Simulation summary

Task: estimate the r2SCAN+rVV10 with HSE06 band edges result for Fm-3m PbF2(111) on R-3m MgB9N(10-11).
Answer: valence-band edge of PbF2 above that of MgB9N -2.64 eV and conduction-band edge of PbF2 above that of MgB9N 0.430 eV

Task: estimate the r2SCAN+rVV10 with HSE06 band edges result for Fm-3m LiCl(100) on F-43m CuI(110).
Answer: valence-band edge of LiCl above that of CuI -2.47 eV and conduction-band edge of LiCl above that of CuI 2.87 eV

Task: estimate the r2SCAN+rVV10 with HSE06 band edges result for 4H SiC(0001)A grown on orthorhombic AlGaN2(010) [wurtzite (10-10)], fit 4.
Answer: valence-band edge of SiC above that of AlGaN2 1.47 eV and conduction-band edge of SiC above that of AlGaN2 0.219 eV

Q: What does r2SCAN+rVV10 with HSE06 band edges give for Fm-3m ScN(100) on P-4m2 AlInP2(112) [zincblende (110)]?
A: The valence-band edge of ScN above that of AlInP2 is -0.162 eV and the conduction-band edge of ScN above that of AlInP2 is -1.43 eV.

Q: What does r2SCAN+rVV10 with HSE06 band edges give for C2/c LuNbO4(110) on C2/m As2Te3(001)?
A: The valence-band edge of LuNbO4 above that of As2Te3 is -2.51 eV and the conduction-band edge of LuNbO4 above that of As2Te3 is 2.03 eV.

Q: What does r2SCAN+rVV10 with HSE06 band edges give for orthorhombic CaSO4(100) grown on tetragonal ZrGeO4(112), fit 2?
A: The valence-band edge of CaSO4 above that of ZrGeO4 is -0.811 eV and the conduction-band edge of CaSO4 above that of ZrGeO4 is 1.58 eV.

Q: What does r2SCAN+rVV10 with HSE06 band edges give for tetragonal SnO2(110) grown on tetragonal LuVO4(100)?
A: The valence-band edge of SnO2 above that of LuVO4 is 0.311 eV and the conduction-band edge of SnO2 above that of LuVO4 is -1.26 eV.

Q: What does r2SCAN+rVV10 with HSE06 band edges give for InSe(0001) [P63/mmc] grown on tetragonal CaGeN2(110)?
A: The valence-band edge of InSe above that of CaGeN2 is -0.383 eV and the conduction-band edge of InSe above that of CaGeN2 is -3.27 eV.

Task: estimate the r2SCAN+rVV10 with HSE06 band edges result for cubic SrCl2(111) grown on rhombohedral Ba3P2O8(0001).
Answer: valence-band edge of SrCl2 above that of Ba3P2O8 -2.52 eV and conduction-band edge of SrCl2 above that of Ba3P2O8 -2.93 eV

Q: What does r2SCAN+rVV10 with HSE06 band edges give for trigonal MgCl2(0001) grown on tetragonal AgInSe2(101)?
A: The valence-band edge of MgCl2 above that of AgInSe2 is -3.18 eV and the conduction-band edge of MgCl2 above that of AgInSe2 is 2.94 eV.

Task: estimate the r2SCAN+rVV10 with HSE06 band edges result for Fm-3m KBr(100) on F-43m CdTe(100).
Answer: valence-band edge of KBr above that of CdTe -2.38 eV and conduction-band edge of KBr above that of CdTe 1.84 eV

Task: estimate the r2SCAN+rVV10 with HSE06 band edges result for Fm-3m BaF2(110) on Fm-3m RbH(110), fit 3.
Answer: valence-band edge of BaF2 above that of RbH -4.51 eV and conduction-band edge of BaF2 above that of RbH 0.423 eV

Q: What does r2SCAN+rVV10 with HSE06 band edges give for orthorhombic NaAlF4(010) grown on tetragonal MgF2(100), fit 2?
A: The valence-band edge of NaAlF4 above that of MgF2 is 1.64 eV and the conduction-band edge of NaAlF4 above that of MgF2 is 1.30 eV.

Task: estimate the r2SCAN+rVV10 with HSE06 band edges result for trigonal SiO2(10-10) grown on orthorhombic NdGaO3(110) (remark: 4f levels left out).
Answer: valence-band edge of SiO2 above that of NdGaO3 -1.15 eV and conduction-band edge of SiO2 above that of NdGaO3 1.04 eV

Task: estimate the r2SCAN+rVV10 with HSE06 band edges result for cubic LiH(100) grown on cubic Cu3NbS4(100).
Answer: valence-band edge of LiH above that of Cu3NbS4 0.244 eV and conduction-band edge of LiH above that of Cu3NbS4 1.63 eV

Q: What does r2SCAN+rVV10 with HSE06 band edges give for orthorhombic Ge2ON2(110) grown on 4H SiC(11-20)?
A: The valence-band edge of Ge2ON2 above that of SiC is -2.12 eV and the conduction-band edge of Ge2ON2 above that of SiC is -0.803 eV.